Relaxed structures from a DFT study of these cases:
- a 2-atom Fe cluster on bare MgO(100)
- a single Fe adatom on bare MgO(100)
- a 3-atom Fe cluster on bare MgO(100)
- a 4-atom Fe cluster on bare MgO(100)
- a 5-atom Fe cluster on bare MgO(100)
- a 6-atom Fe cluster on bare MgO(100)

They can include metastable forms and reference structures, such as a clean host or a free molecule. Learned potentials proposed many of the starting structures, and made any amorphous part.

A slab (Fe3Mg48O48, net moment 8 μB), relaxed in rev-vdW-DF2 with the first 32 atoms held:
99
Lattice="11.8655 0 0 0 11.8655 0 0 0 22.7" pbc="T T F"
O 1.465 1.476 2
O 4.431 1.476 2
O 7.398 1.476 2
O 10.364 1.476 2
Mg 2.948 2.96 2.04
Mg 5.915 2.96 2.04
Mg 8.881 2.96 2.04
Mg 11.847 2.96 2.04
O 1.465 4.443 2
O 4.431 4.443 2
O 7.398 4.443 2
O 10.364 4.443 2
Mg 2.948 5.926 2.04
Mg 5.915 5.926 2.04
Mg 8.881 5.926 2.04
Mg 11.847 5.926 2.04
O 1.465 7.409 2
O 4.431 7.409 2
O 7.398 7.409 2
O 10.364 7.409 2
Mg 2.948 8.892 2.04
Mg 5.915 8.892 2.04
Mg 8.881 8.892 2.04
Mg 11.847 8.892 2.04
O 1.465 10.376 2
O 4.431 10.376 2
O 7.398 10.376 2
O 10.364 10.376 2
Mg 2.948 11.859 2.04
Mg 5.915 11.859 2.04
Mg 8.881 11.859 2.04
Mg 11.847 11.859 2.04
Mg 4.435 1.474 4.148
Mg 7.397 1.474 4.145
Mg 10.359 1.472 4.145
O 5.918 2.954 4.141
O 8.88 2.955 4.142
Mg 7.397 4.44 4.143
O 5.918 5.926 4.139
O 8.882 5.926 4.142
Mg 7.397 7.412 4.143
O 5.918 8.898 4.141
O 8.88 8.897 4.142
Mg 4.435 10.378 4.148
Mg 7.397 10.378 4.145
Mg 10.359 10.38 4.145
O 2.951 11.859 4.146
O 5.916 11.859 4.146
O 8.879 11.859 4.145
O 11.844 11.859 4.145
Mg 1.467 1.475 4.154
O 2.942 2.966 4.163
O 11.851 2.965 4.16
Mg 1.467 4.444 4.153
Mg 4.436 4.439 4.154
Mg 10.358 4.439 4.152
O 2.933 5.926 4.194
O 11.861 5.926 4.189
Mg 1.467 7.408 4.153
Mg 4.436 7.413 4.154
Mg 10.358 7.413 4.152
O 2.942 8.886 4.163
O 11.851 8.887 4.16
Mg 1.467 10.377 4.154
O 1.464 1.467 6.286
O 4.441 1.466 6.292
O 7.398 1.475 6.293
O 10.354 1.466 6.291
Mg 2.99 2.916 6.295
Mg 11.806 2.91 6.27
Mg 5.926 2.957 6.26
Mg 8.869 2.956 6.26
O 4.466 4.425 6.26
O 7.4 4.442 6.287
O 10.337 4.426 6.273
Mg 3.086 5.926 6.345
Mg 5.94 5.926 6.257
Mg 8.86 5.926 6.26
Mg 11.731 5.926 6.318
O 4.466 7.427 6.26
O 7.4 7.41 6.287
O 10.337 7.426 6.273
Mg 2.99 8.936 6.295
Mg 5.926 8.895 6.26
Mg 8.869 8.896 6.26
Mg 11.806 8.943 6.27
O 1.464 10.384 6.286
O 4.441 10.386 6.293
O 7.398 10.376 6.293
O 10.354 10.386 6.291
Mg 2.947 11.859 6.264
Mg 5.918 11.859 6.264
Mg 8.876 11.859 6.262
Mg 11.849 11.859 6.263
O 1.448 4.379 6.37
O 1.449 7.473 6.37
Fe 1.5 4.82 8.25
Fe 1.5 7.032 8.25
Fe 2.555 5.926 9.791

A slab (Fe3Mg48O48, net moment 8 μB), relaxed in PBEsol with the first 32 atoms held:
99
Lattice="11.8655 0 0 0 11.8655 0 0 0 22.7" pbc="T T F"
O 1.465 1.476 2
O 4.431 1.476 2
O 7.398 1.476 2
O 10.364 1.476 2
Mg 2.948 2.96 2.04
Mg 5.915 2.96 2.04
Mg 8.881 2.96 2.04
Mg 11.847 2.96 2.04
O 1.465 4.443 2
O 4.431 4.443 2
O 7.398 4.443 2
O 10.364 4.443 2
Mg 2.948 5.926 2.04
Mg 5.915 5.926 2.04
Mg 8.881 5.926 2.04
Mg 11.847 5.926 2.04
O 1.465 7.409 2
O 4.431 7.409 2
O 7.398 7.409 2
O 10.364 7.409 2
Mg 2.948 8.892 2.04
Mg 5.915 8.892 2.04
Mg 8.881 8.892 2.04
Mg 11.847 8.892 2.04
O 1.465 10.376 2
O 4.431 10.376 2
O 7.398 10.376 2
O 10.364 10.376 2
Mg 2.948 11.859 2.04
Mg 5.915 11.859 2.04
Mg 8.881 11.859 2.04
Mg 11.847 11.859 2.04
Mg 1.471 1.471 4.134
Mg 4.432 1.473 4.127
Mg 7.393 1.472 4.136
Mg 10.362 1.476 4.14
O 2.947 2.96 4.126
O 5.912 2.96 4.123
Mg 1.471 4.448 4.135
Mg 4.432 4.446 4.127
Mg 7.393 4.447 4.137
Mg 10.362 4.443 4.14
O 2.95 5.931 4.126
O 5.912 5.932 4.125
O 8.886 5.921 4.146
O 11.844 5.921 4.142
Mg 1.47 7.414 4.129
Mg 4.432 7.411 4.129
Mg 7.394 7.412 4.132
Mg 10.363 7.41 4.138
O 2.95 8.892 4.128
O 5.913 8.892 4.129
O 8.878 8.892 4.129
O 11.85 8.892 4.129
Mg 1.47 10.371 4.128
Mg 4.432 10.373 4.129
Mg 7.394 10.373 4.132
Mg 10.362 10.375 4.138
O 2.95 11.854 4.126
O 5.912 11.853 4.125
O 8.886 11.864 4.146
O 11.844 11.863 4.142
O 8.895 2.96 4.178
O 11.835 2.96 4.173
O 1.495 1.457 6.244
O 7.361 1.457 6.234
Mg 2.972 2.959 6.223
Mg 5.886 2.959 6.22
O 1.495 4.463 6.245
O 7.361 4.462 6.235
Mg 2.961 5.93 6.223
Mg 5.902 5.93 6.224
Mg 0.025 5.98 6.238
Mg 2.954 8.893 6.225
Mg 5.911 8.893 6.227
Mg 8.882 8.893 6.228
Mg 11.846 8.893 6.227
Mg 0.025 11.805 6.238
Mg 2.961 11.854 6.223
Mg 5.902 11.855 6.224
O 10.377 1.401 6.323
O 4.429 1.475 6.257
Mg 0.112 2.96 6.285
Mg 8.736 2.96 6.308
O 4.429 4.444 6.257
O 10.377 4.518 6.327
Mg 8.838 5.974 6.26
O 1.476 7.421 6.261
O 4.431 7.41 6.263
O 7.387 7.421 6.263
O 10.365 7.42 6.258
O 1.477 10.364 6.261
O 4.431 10.374 6.263
O 7.387 10.364 6.263
O 10.366 10.364 6.258
Mg 8.838 11.812 6.261
Fe 10.35 1.861 8.169
Fe 10.348 4.047 8.173
Fe 9.438 2.954 9.783

A slab (Fe3Mg48O48, net moment 8 μB), relaxed in rev-vdW-DF2 with the first 32 atoms held:
99
Lattice="11.8655 0 0 0 11.8655 0 0 0 22.7" pbc="T T F"
O 1.465 1.476 2
O 4.431 1.476 2
O 7.398 1.476 2
O 10.364 1.476 2
Mg 2.948 2.96 2.04
Mg 5.915 2.96 2.04
Mg 8.881 2.96 2.04
Mg 11.847 2.96 2.04
O 1.465 4.443 2
O 4.431 4.443 2
O 7.398 4.443 2
O 10.364 4.443 2
Mg 2.948 5.926 2.04
Mg 5.915 5.926 2.04
Mg 8.881 5.926 2.04
Mg 11.847 5.926 2.04
O 1.465 7.409 2
O 4.431 7.409 2
O 7.398 7.409 2
O 10.364 7.409 2
Mg 2.948 8.892 2.04
Mg 5.915 8.892 2.04
Mg 8.881 8.892 2.04
Mg 11.847 8.892 2.04
O 1.465 10.376 2
O 4.431 10.376 2
O 7.398 10.376 2
O 10.364 10.376 2
Mg 2.948 11.859 2.04
Mg 5.915 11.859 2.04
Mg 8.881 11.859 2.04
Mg 11.847 11.859 2.04
Mg 4.432 1.474 4.143
O 2.948 2.959 4.143
O 5.912 2.959 4.14
Mg 4.431 4.445 4.143
O 2.95 5.93 4.143
O 5.912 5.931 4.142
Mg 1.47 7.413 4.145
Mg 4.432 7.411 4.145
Mg 7.394 7.411 4.148
O 2.95 8.892 4.145
O 5.913 8.892 4.146
O 8.878 8.893 4.146
O 11.85 8.893 4.145
Mg 1.47 10.371 4.145
Mg 4.432 10.373 4.145
Mg 7.394 10.373 4.148
O 2.949 11.854 4.143
O 5.912 11.854 4.142
O 8.887 -0.001 4.163
Mg 1.471 1.472 4.152
Mg 7.393 1.472 4.154
Mg 10.363 1.477 4.151
O 8.896 2.959 4.192
O 11.834 2.959 4.189
Mg 1.47 4.447 4.152
Mg 7.393 4.447 4.154
Mg 10.363 4.444 4.157
O 8.886 5.921 4.162
O 11.844 5.921 4.157
Mg 10.362 7.41 4.154
Mg 10.363 10.374 4.154
O 11.843 11.864 4.16
O 1.492 1.458 6.273
O 4.43 1.475 6.288
O 7.366 1.459 6.263
Mg 0.1 2.958 6.32
Mg 2.97 2.959 6.26
Mg 5.89 2.96 6.258
Mg 8.75 2.959 6.335
O 4.43 4.444 6.288
O 1.491 4.46 6.272
O 7.366 4.46 6.263
Mg 2.96 5.93 6.26
Mg 5.903 5.929 6.261
Mg 0.022 5.976 6.272
Mg 8.84 5.971 6.294
O 1.475 7.42 6.29
O 4.431 7.41 6.293
O 7.388 7.42 6.292
O 10.365 7.419 6.285
Mg 2.953 8.892 6.262
Mg 5.911 8.892 6.264
Mg 8.882 8.892 6.265
Mg 11.846 8.892 6.263
O 1.475 10.365 6.291
O 4.431 10.374 6.293
O 7.388 10.365 6.292
O 10.365 10.367 6.286
Mg 0.022 11.809 6.272
Mg 8.84 11.814 6.292
Mg 2.96 11.855 6.26
Mg 5.904 11.856 6.261
O 10.374 1.413 6.372
O 10.375 4.508 6.364
Fe 10.343 1.862 8.257
Fe 10.349 4.064 8.251
Fe 9.42 2.971 9.88

A slab (Fe4Mg48O48, net moment 12 μB), relaxed in r2SCAN+rVV10 with the first 32 atoms held:
100
Lattice="11.8655 0 0 0 11.8655 0 0 0 22.7" pbc="T T F"
O 1.465 1.476 2
O 4.431 1.476 2
O 7.398 1.476 2
O 10.364 1.476 2
Mg 2.948 2.96 2.04
Mg 5.915 2.96 2.04
Mg 8.881 2.96 2.04
Mg 11.847 2.96 2.04
O 1.465 4.443 2
O 4.431 4.443 2
O 7.398 4.443 2
O 10.364 4.443 2
Mg 2.948 5.926 2.04
Mg 5.915 5.926 2.04
Mg 8.881 5.926 2.04
Mg 11.847 5.926 2.04
O 1.465 7.409 2
O 4.431 7.409 2
O 7.398 7.409 2
O 10.364 7.409 2
Mg 2.948 8.892 2.04
Mg 5.915 8.892 2.04
Mg 8.881 8.892 2.04
Mg 11.847 8.892 2.04
O 1.465 10.376 2
O 4.431 10.376 2
O 7.398 10.376 2
O 10.364 10.376 2
Mg 2.948 11.859 2.04
Mg 5.915 11.859 2.04
Mg 8.881 11.859 2.04
Mg 11.847 11.859 2.04
O 5.909 -0.001 4.128
O 11.853 0 4.128
Mg 1.467 1.476 4.125
Mg 4.429 1.475 4.126
Mg 7.399 1.476 4.119
Mg 10.363 1.476 4.119
O 5.909 2.954 4.127
O 8.881 2.962 4.112
O 11.853 2.954 4.127
Mg 4.435 4.45 4.118
Mg 7.403 4.45 4.112
Mg 10.359 4.45 4.112
Mg 1.461 4.45 4.118
O 2.948 5.927 4.107
O 5.92 5.928 4.107
O 8.881 5.928 4.11
O 11.841 5.928 4.107
Mg 1.462 7.409 4.111
Mg 4.434 7.409 4.11
Mg 7.399 7.409 4.113
Mg 10.363 7.41 4.112
O 2.948 8.89 4.106
O 5.921 8.889 4.107
O 8.881 8.89 4.111
O 11.841 8.889 4.107
Mg 1.462 10.369 4.119
Mg 4.434 10.369 4.118
Mg 7.402 10.369 4.113
Mg 10.36 10.37 4.113
O 8.881 11.857 4.112
O 2.948 0.011 4.168
O 2.948 2.943 4.165
O 7.407 1.477 6.224
O 10.355 1.477 6.225
Mg 5.97 3.011 6.204
Mg 8.881 2.959 6.196
Mg 11.792 3.011 6.204
O 1.444 4.477 6.197
O 4.452 4.477 6.197
O 7.411 4.455 6.225
O 10.351 4.455 6.225
Mg 5.917 5.94 6.193
Mg 8.881 5.931 6.194
Mg 11.844 5.939 6.193
Mg 2.948 5.954 6.194
O 1.464 7.408 6.222
O 4.432 7.408 6.222
O 7.399 7.409 6.228
O 10.362 7.409 6.228
Mg 2.949 8.865 6.194
Mg 5.918 8.879 6.193
Mg 8.881 8.887 6.194
Mg 11.845 8.879 6.193
O 1.443 10.339 6.193
O 4.454 10.338 6.193
O 7.411 10.364 6.225
O 10.351 10.364 6.225
Mg 5.967 11.807 6.209
Mg 11.795 11.807 6.208
Mg 8.882 11.859 6.197
O 1.38 1.482 6.31
O 4.516 1.481 6.309
Mg 2.948 3.11 6.278
Mg 2.949 11.704 6.294
Fe 1.798 1.48 8.155
Fe 4.098 1.481 8.154
Fe 2.949 0.141 9.608
Fe 2.951 2.538 9.8

A slab (Fe4Mg48O48, net moment 14 μB), relaxed in r2SCAN+rVV10 with the first 32 atoms held:
100
Lattice="11.8655 0 0 0 11.8655 0 0 0 22.7" pbc="T T F"
O 1.465 1.476 2
O 4.431 1.476 2
O 7.398 1.476 2
O 10.364 1.476 2
Mg 2.948 2.96 2.04
Mg 5.915 2.96 2.04
Mg 8.881 2.96 2.04
Mg 11.847 2.96 2.04
O 1.465 4.443 2
O 4.431 4.443 2
O 7.398 4.443 2
O 10.364 4.443 2
Mg 2.948 5.926 2.04
Mg 5.915 5.926 2.04
Mg 8.881 5.926 2.04
Mg 11.847 5.926 2.04
O 1.465 7.409 2
O 4.431 7.409 2
O 7.398 7.409 2
O 10.364 7.409 2
Mg 2.948 8.892 2.04
Mg 5.915 8.892 2.04
Mg 8.881 8.892 2.04
Mg 11.847 8.892 2.04
O 1.465 10.376 2
O 4.431 10.376 2
O 7.398 10.376 2
O 10.364 10.376 2
Mg 2.948 11.859 2.04
Mg 5.915 11.859 2.04
Mg 8.881 11.859 2.04
Mg 11.847 11.859 2.04
Mg 1.46 1.481 4.114
Mg 4.427 1.482 4.117
Mg 7.397 1.48 4.121
Mg 10.368 1.482 4.111
O 2.944 2.965 4.111
O 5.915 2.96 4.112
O 8.884 2.957 4.111
O 11.846 2.961 4.111
Mg 1.459 4.439 4.111
Mg 4.433 4.442 4.12
Mg 7.402 4.439 4.115
Mg 10.366 4.442 4.113
O 2.953 5.932 4.123
O 5.904 5.931 4.127
O 8.89 5.917 4.103
O 11.85 5.923 4.111
Mg 1.461 7.409 4.121
Mg 4.426 7.406 4.115
Mg 7.412 7.395 4.11
Mg 10.368 7.405 4.114
O 2.959 8.889 4.144
O 8.875 8.903 4.127
O 11.846 8.892 4.113
Mg 1.46 10.38 4.117
Mg 4.43 10.377 4.13
Mg 7.401 10.381 4.115
Mg 10.364 10.374 4.12
O 5.918 11.848 4.144
O 2.949 11.858 4.122
O 8.875 11.854 4.123
O 11.842 11.863 4.111
O 5.913 8.894 4.155
Mg 2.908 0.034 6.209
Mg 8.925 0.035 6.192
O 1.454 1.487 6.223
O 4.413 1.503 6.209
O 7.408 1.489 6.216
O 10.371 1.485 6.223
Mg 2.945 2.963 6.198
Mg 5.912 2.969 6.203
Mg 8.884 2.966 6.198
Mg 11.845 2.962 6.197
O 1.457 4.436 6.223
O 4.43 4.444 6.224
O 7.408 4.428 6.221
O 10.366 4.441 6.225
Mg 2.907 5.881 6.192
Mg 5.961 5.876 6.234
Mg 8.892 5.915 6.196
Mg 11.841 5.923 6.199
O 1.453 7.399 6.216
O 7.431 7.376 6.153
O 10.378 7.399 6.221
Mg 5.996 8.812 6.227
Mg 8.931 8.846 6.234
Mg 11.838 8.894 6.203
O 1.438 10.394 6.209
O 4.411 10.396 6.246
O 10.362 10.377 6.224
Mg 11.844 11.862 6.199
Mg 5.886 0.088 6.258
O 4.41 7.368 6.311
Mg 2.853 8.921 6.258
O 7.438 10.397 6.311
Fe 4.469 7.692 8.267
Fe 4.709 10.098 8.283
Fe 7.114 10.338 8.267
Fe 6.109 8.698 9.476

A slab (Fe4Mg48O48, net moment 14 μB), relaxed in r2SCAN+rVV10 with the first 32 atoms held:
100
Lattice="11.8655 0 0 0 11.8655 0 0 0 22.7" pbc="T T F"
O 1.465 1.476 2
O 4.431 1.476 2
O 7.398 1.476 2
O 10.364 1.476 2
Mg 2.948 2.96 2.04
Mg 5.915 2.96 2.04
Mg 8.881 2.96 2.04
Mg 11.847 2.96 2.04
O 1.465 4.443 2
O 4.431 4.443 2
O 7.398 4.443 2
O 10.364 4.443 2
Mg 2.948 5.926 2.04
Mg 5.915 5.926 2.04
Mg 8.881 5.926 2.04
Mg 11.847 5.926 2.04
O 1.465 7.409 2
O 4.431 7.409 2
O 7.398 7.409 2
O 10.364 7.409 2
Mg 2.948 8.892 2.04
Mg 5.915 8.892 2.04
Mg 8.881 8.892 2.04
Mg 11.847 8.892 2.04
O 1.465 10.376 2
O 4.431 10.376 2
O 7.398 10.376 2
O 10.364 10.376 2
Mg 2.948 11.859 2.04
Mg 5.915 11.859 2.04
Mg 8.881 11.859 2.04
Mg 11.847 11.859 2.04
Mg 1.466 1.48 4.124
Mg 4.431 1.477 4.123
Mg 7.398 1.477 4.118
Mg 10.357 1.483 4.112
O 2.948 2.96 4.118
O 5.917 2.959 4.115
O 8.881 2.96 4.114
O 11.845 2.961 4.115
Mg 1.465 4.442 4.123
Mg 4.43 4.439 4.125
Mg 7.404 4.436 4.112
Mg 10.364 4.442 4.118
O 2.953 5.935 4.137
O 5.917 5.924 4.119
O 8.882 5.923 4.115
O 11.849 5.928 4.122
Mg 1.455 7.399 4.119
Mg 4.446 7.394 4.109
Mg 7.402 7.411 4.125
Mg 10.363 7.409 4.123
O 2.948 8.892 4.128
O 5.906 8.887 4.137
O 8.881 8.892 4.118
O 11.856 8.897 4.137
Mg 1.45 10.391 4.109
Mg 4.441 10.385 4.118
Mg 7.399 10.376 4.123
Mg 10.36 10.374 4.125
O 2.943 11.85 4.137
O 5.913 11.857 4.122
O 8.88 11.861 4.115
O 11.845 11.861 4.119
Mg 2.948 8.892 6.129
Mg 5.933 0.012 6.215
Mg 11.8 0.041 6.19
O 1.456 1.489 6.228
O 4.442 1.485 6.229
O 7.4 1.479 6.233
O 10.354 1.487 6.228
Mg 2.948 2.96 6.211
Mg 5.917 2.953 6.205
Mg 8.881 2.96 6.202
Mg 11.844 2.966 6.205
O 1.454 4.434 6.229
O 4.441 4.431 6.228
O 7.408 4.432 6.228
O 10.361 4.44 6.233
Mg 5.962 5.879 6.19
Mg 8.887 5.923 6.205
Mg 11.829 5.908 6.215
O 1.461 7.405 6.238
O 7.41 7.4 6.228
O 10.355 7.398 6.229
Mg 8.881 8.892 6.211
O 4.435 10.379 6.237
O 7.407 10.386 6.229
O 10.352 10.385 6.228
Mg 8.875 11.862 6.205
Mg 2.971 0.052 6.269
Mg 2.925 5.867 6.269
O 4.478 7.363 6.268
Mg 5.974 8.915 6.269
Mg 11.788 8.87 6.269
O 1.418 10.422 6.267
Fe 4.262 7.579 8.268
Fe 1.634 10.207 8.264
Fe 2.018 7.963 8.461
Fe 3.878 9.823 8.461

A slab (Fe4Mg48O48, net moment 12 μB), relaxed in r2SCAN+rVV10 with the first 32 atoms held:
100
Lattice="11.8655 0 0 0 11.8655 0 0 0 22.7" pbc="T T F"
O 1.465 1.476 2
O 4.431 1.476 2
O 7.398 1.476 2
O 10.364 1.476 2
Mg 2.948 2.96 2.04
Mg 5.915 2.96 2.04
Mg 8.881 2.96 2.04
Mg 11.847 2.96 2.04
O 1.465 4.443 2
O 4.431 4.443 2
O 7.398 4.443 2
O 10.364 4.443 2
Mg 2.948 5.926 2.04
Mg 5.915 5.926 2.04
Mg 8.881 5.926 2.04
Mg 11.847 5.926 2.04
O 1.465 7.409 2
O 4.431 7.409 2
O 7.398 7.409 2
O 10.364 7.409 2
Mg 2.948 8.892 2.04
Mg 5.915 8.892 2.04
Mg 8.881 8.892 2.04
Mg 11.847 8.892 2.04
O 1.465 10.376 2
O 4.431 10.376 2
O 7.398 10.376 2
O 10.364 10.376 2
Mg 2.948 11.859 2.04
Mg 5.915 11.859 2.04
Mg 8.881 11.859 2.04
Mg 11.847 11.859 2.04
O 5.918 0 4.11
O 8.879 -0.001 4.112
Mg 1.466 1.478 4.122
Mg 4.438 1.481 4.115
Mg 7.397 1.478 4.115
Mg 10.357 1.482 4.114
O 2.951 2.959 4.116
O 5.917 2.96 4.114
O 8.879 2.96 4.114
O 11.844 2.959 4.115
Mg 1.465 4.442 4.123
Mg 4.437 4.439 4.116
Mg 7.397 4.441 4.115
Mg 10.358 4.439 4.115
O 2.943 5.931 4.13
O 5.918 5.92 4.111
O 8.878 5.92 4.111
O 11.852 5.93 4.129
Mg 1.466 7.41 4.132
Mg 4.437 7.406 4.123
Mg 7.398 7.406 4.113
Mg 10.357 7.404 4.121
O 5.918 8.892 4.11
O 8.88 8.893 4.111
Mg 1.467 10.374 4.129
Mg 4.438 10.379 4.122
Mg 7.397 10.378 4.113
Mg 10.356 10.379 4.121
O 2.943 11.854 4.13
O 11.852 11.854 4.129
O 2.931 8.893 4.172
O 11.863 8.893 4.168
Mg 3.003 0.047 6.217
Mg 11.793 0.051 6.207
O 1.464 1.486 6.231
O 4.443 1.49 6.23
O 7.398 1.478 6.233
O 10.352 1.489 6.23
Mg 2.947 2.96 6.203
Mg 5.919 2.96 6.202
Mg 8.875 2.96 6.201
Mg 11.848 2.96 6.203
O 1.465 4.431 6.227
O 4.442 4.43 6.231
O 7.398 4.442 6.233
O 10.352 4.43 6.23
Mg 2.998 5.872 6.217
Mg 5.928 5.923 6.199
Mg 8.867 5.923 6.199
Mg 11.797 5.868 6.215
O 4.469 7.386 6.199
O 7.399 7.408 6.227
O 10.33 7.389 6.202
Mg 5.943 8.892 6.201
Mg 8.853 8.892 6.2
O 4.47 10.398 6.197
O 7.399 10.377 6.227
O 10.331 10.396 6.206
Mg 5.929 11.862 6.199
Mg 8.867 11.861 6.2
O 1.457 7.321 6.315
Mg 3.109 8.893 6.307
Mg 11.694 8.893 6.28
O 1.459 10.465 6.317
Fe 1.438 7.762 8.161
Fe 1.458 10.072 8.168
Fe 2.905 8.893 9.528
Fe 0.531 8.826 9.89

A slab (Fe4Mg48O48, net moment 14 μB), relaxed in r2SCAN+rVV10 with the first 32 atoms held:
100
Lattice="11.8655 0 0 0 11.8655 0 0 0 22.7" pbc="T T F"
O 1.465 1.476 2
O 4.431 1.476 2
O 7.398 1.476 2
O 10.364 1.476 2
Mg 2.948 2.96 2.04
Mg 5.915 2.96 2.04
Mg 8.881 2.96 2.04
Mg 11.847 2.96 2.04
O 1.465 4.443 2
O 4.431 4.443 2
O 7.398 4.443 2
O 10.364 4.443 2
Mg 2.948 5.926 2.04
Mg 5.915 5.926 2.04
Mg 8.881 5.926 2.04
Mg 11.847 5.926 2.04
O 1.465 7.409 2
O 4.431 7.409 2
O 7.398 7.409 2
O 10.364 7.409 2
Mg 2.948 8.892 2.04
Mg 5.915 8.892 2.04
Mg 8.881 8.892 2.04
Mg 11.847 8.892 2.04
O 1.465 10.376 2
O 4.431 10.376 2
O 7.398 10.376 2
O 10.364 10.376 2
Mg 2.948 11.859 2.04
Mg 5.915 11.859 2.04
Mg 8.881 11.859 2.04
Mg 11.847 11.859 2.04
Mg 1.461 1.483 4.115
Mg 4.429 1.482 4.121
Mg 7.401 1.482 4.12
Mg 10.368 1.482 4.116
O 2.944 2.961 4.113
O 5.915 2.961 4.112
O 8.886 2.962 4.112
O 11.847 2.962 4.114
Mg 1.464 4.443 4.116
Mg 4.43 4.443 4.115
Mg 7.4 4.443 4.115
Mg 10.366 4.443 4.116
O 2.944 5.925 4.113
O 5.915 5.925 4.112
O 8.886 5.924 4.112
O 11.848 5.924 4.114
Mg 1.46 7.403 4.115
Mg 4.429 7.404 4.121
Mg 7.401 7.403 4.12
Mg 10.368 7.403 4.116
O 2.953 8.898 4.128
O 8.875 8.898 4.129
O 11.847 8.891 4.117
Mg 1.464 10.376 4.122
Mg 4.434 10.376 4.125
Mg 7.394 10.376 4.126
Mg 10.364 10.376 4.122
O 2.953 11.853 4.129
O 8.875 11.853 4.13
O 11.847 11.86 4.117
O 5.914 8.905 4.156
O 5.914 11.846 4.157
Mg 2.899 0.043 6.209
Mg 8.927 0.04 6.214
O 1.454 1.487 6.229
O 4.416 1.501 6.208
O 7.416 1.505 6.204
O 10.375 1.486 6.229
Mg 2.947 2.971 6.202
Mg 5.915 2.981 6.201
Mg 8.884 2.971 6.201
Mg 11.847 2.964 6.202
O 1.465 4.443 6.233
O 4.431 4.443 6.229
O 7.399 4.443 6.229
O 10.365 4.443 6.233
Mg 2.947 5.914 6.202
Mg 5.915 5.904 6.201
Mg 8.884 5.914 6.201
Mg 11.847 5.921 6.202
O 1.454 7.399 6.229
O 4.417 7.386 6.209
O 7.416 7.382 6.206
O 10.375 7.399 6.229
Mg 2.898 8.843 6.208
Mg 8.928 8.846 6.213
Mg 11.846 8.892 6.205
O 1.461 10.376 6.231
O 10.367 10.376 6.228
Mg 11.846 11.859 6.205
Mg 5.923 0.115 6.277
Mg 5.923 8.771 6.27
O 4.385 10.375 6.301
O 7.428 10.374 6.307
Fe 4.698 10.366 8.223
Fe 7.226 10.363 8.288
Fe 5.916 11.632 9.674
Fe 5.915 9.213 9.773

A slab (Fe4Mg48O48, net moment 14 μB), relaxed in PBEsol with the first 32 atoms held:
100
Lattice="11.8655 0 0 0 11.8655 0 0 0 22.7" pbc="T T F"
O 1.465 1.476 2
O 4.431 1.476 2
O 7.398 1.476 2
O 10.364 1.476 2
Mg 2.948 2.96 2.04
Mg 5.915 2.96 2.04
Mg 8.881 2.96 2.04
Mg 11.847 2.96 2.04
O 1.465 4.443 2
O 4.431 4.443 2
O 7.398 4.443 2
O 10.364 4.443 2
Mg 2.948 5.926 2.04
Mg 5.915 5.926 2.04
Mg 8.881 5.926 2.04
Mg 11.847 5.926 2.04
O 1.465 7.409 2
O 4.431 7.409 2
O 7.398 7.409 2
O 10.364 7.409 2
Mg 2.948 8.892 2.04
Mg 5.915 8.892 2.04
Mg 8.881 8.892 2.04
Mg 11.847 8.892 2.04
O 1.465 10.376 2
O 4.431 10.376 2
O 7.398 10.376 2
O 10.364 10.376 2
Mg 2.948 11.859 2.04
Mg 5.915 11.859 2.04
Mg 8.881 11.859 2.04
Mg 11.847 11.859 2.04
Mg 1.466 1.48 4.139
Mg 4.431 1.476 4.139
Mg 7.398 1.476 4.133
Mg 10.358 1.483 4.126
O 2.948 2.96 4.131
O 5.917 2.958 4.128
O 8.881 2.96 4.127
O 11.845 2.962 4.128
Mg 1.465 4.443 4.139
Mg 4.43 4.439 4.14
Mg 7.404 4.436 4.126
Mg 10.364 4.443 4.133
O 5.918 5.923 4.132
O 8.883 5.923 4.128
O 11.851 5.93 4.139
Mg 1.454 7.399 4.13
Mg 4.448 7.393 4.119
Mg 7.402 7.41 4.14
Mg 10.364 7.41 4.139
O 2.948 8.892 4.135
O 8.881 8.892 4.131
Mg 1.448 10.392 4.119
Mg 4.442 10.386 4.129
Mg 7.398 10.375 4.139
Mg 10.36 10.374 4.14
O 5.911 11.855 4.139
O 8.879 11.861 4.128
O 11.844 11.862 4.132
O 2.951 5.937 4.153
O 5.904 8.889 4.152
O 11.858 8.895 4.152
O 2.945 11.848 4.153
Mg 2.948 8.892 6.135
Mg 5.934 0.013 6.249
Mg 11.8 0.04 6.223
Mg 2.948 2.96 6.235
Mg 5.918 2.953 6.229
Mg 8.881 2.959 6.227
Mg 11.844 2.966 6.229
Mg 5.962 5.879 6.223
Mg 8.887 5.922 6.229
Mg 11.828 5.906 6.249
Mg 8.881 8.892 6.235
Mg 8.875 11.863 6.229
Mg 2.964 0.057 6.306
O 1.454 1.492 6.256
O 4.442 1.485 6.259
O 7.401 1.479 6.264
O 10.352 1.488 6.258
O 1.454 4.434 6.26
O 4.442 4.427 6.256
O 7.409 4.431 6.258
O 10.361 4.44 6.264
Mg 2.933 5.862 6.306
O 1.465 7.409 6.29
O 4.478 7.363 6.278
O 7.414 7.399 6.256
O 10.356 7.398 6.26
Mg 5.978 8.908 6.306
Mg 11.783 8.877 6.306
O 1.419 10.422 6.279
O 4.431 10.376 6.289
O 7.406 10.386 6.26
O 10.348 10.386 6.256
Fe 4.25 7.589 8.264
Fe 1.645 10.195 8.264
Fe 2.028 7.972 8.427
Fe 3.868 9.812 8.428
